DFT results

Formula	Symmetry	Theory	Energy spacing of the two uppermost valence bands [eV]
NaBa4B10O18BrF2	P21/c	DFT-r2SCAN	0.00
Ba2LaBiO6	P21/c	DFT-r2SCAN	0.00
Cu2MgSiS4	I-42m	DFT-r2SCAN	0.00
Li3CuV4O12	C2	DFT-r2SCAN	0.36
NaIn2AcBr6	R3	r²SCAN+rVV10	0.03
CsLaSeS	R3m	r²SCAN+rVV10	0.00
K2PbSnBr6	R3	r²SCAN+rVV10	1.45
ordered Na0.2Li0.8I	I4/mmm	r²SCAN+rVV10	0.00
C10H10N12O2Zn	P21/c	r²SCAN+rVV10	0.00
Ca2Ga2Sn2O9	Pbcn	DFT-r2SCAN	0.00
C8H16	P21/c	r²SCAN+rVV10	0.00
CsRb3Mg2Pb2	Pm	DFT-r2SCAN	0.14
YAuOSe	Cmme	DFT-r2SCAN	0.88
Ca3Al2N4	C2/c	DFT-r2SCAN	0.17
TlAuBr2	C2/m	r²SCAN+rVV10	0.38
Sr2CaIn2As4	C2/m	r²SCAN+rVV10	0.66
C4H6N2O	C2/c	r²SCAN+rVV10	0.11
KYGeSe3	P21/m	r²SCAN+rVV10	0.50
SrPbSn2Br8	P2/m	r²SCAN+rVV10	0.30
Cs2LiScAs2	Ibam	r²SCAN+rVV10	0.64
CsK3Cd2H8	P-3m1	DFT-r2SCAN	0.13
CsNH2SO3	P21/c	DFT-r2SCAN	0.00
rock-salt MgSe	Fm-3m	DFT-r2SCAN	0.00
Cs2NaAlCl6	Fm-3m	r²SCAN+rVV10	0.00
BaMgS2	P21/c	r²SCAN+rVV10	0.00
Cs2VSeS2	C2/m	r²SCAN+rVV10	1.04
C16H12N4O22Rb2U	P-1	r²SCAN+U	0.02
LaMo2SbO9	C2/c	DFT-r2SCAN	0.00
SrCaMgSbP	Cmc21	r²SCAN+rVV10	0.20
YBS3O12	C2/c	DFT-r2SCAN	0.00
ordered Rb0.5Li0.5GaH4	R-3	DFT-r2SCAN	0.10
KSr(NH2)3	P21/c	DFT-r2SCAN	0.00